First-principles data

* baddeleyite (zirconia), defect pair of Nb on the Zr site and a missing O atom, charge +2, spin 1/2, on the O site with 3 Zr at a mean 2.09 Å, about C1 symmetry, nucleus: Nb with 6 O at 1.93 to 2.24 Å, part of the defect and with the most spin: DD-PBE0 on HSE06 geometries (remark: transition-metal guests' couplings missed their lab check; the orbital term is left out, and may be large) dipolar ⁹³Nb hyperfine coupling T (A∥ = A_iso + 2T) -87.4 MHz
* monoclinic hafnium oxide, defect pair of Nb on the Hf site and Zr on the Hf site, charge 0, spin 1/2, about C1 symmetry, nucleus: Nb with 7 O at 2.00 to 2.26 Å, part of the defect and with the most spin: PBEsol on HSE06 geometries (remark: transition-metal guests' couplings missed their lab check; the orbital term is left out, and may be large) dipolar ⁹³Nb hyperfine coupling T (A∥ = A_iso + 2T) 93.0 MHz